r²SCAN+rVV10 gives Na9Pb4 [Cmcm, orthorhombic] a calculated band gap E_g of 0.0 eV. GW (G₀W₀@PBE) predicts that Sn2Ge2SSe3 [Pm, monoclinic] (sheared by +5.4% between the [010] and [001] axes) has a calculated band gap E_g of 0.9 eV. EAM (force field) predicts that Mo6PtAl [P-4m2, tetragonal] has an elastic modulus C44 of 87.75 GPa. PET-OMat-S (machine-learned potential) gives Ti2CN [P4/mmm, tetragonal] (+2% axial strain in the [100] direction) an E(ε) − E(0) of 4.969 meV/atom and a uniaxial stress (tension positive) of 8.052 GPa.